* SrAs3 in C2/m: HSE06 computed band-gap energy 0.47 eV
* ordered Mg0.8Cd0.2Te in I-4, No. 82: HSE06 computed band-gap energy 2.95 eV
* wurtzite-derived Mg2SbN3: HSEsol computed band-gap energy 2.79 eV
* CuGa3As2Te2 in P-4m2, No. 115: HSE06+D3 computed band-gap energy 1.08 eV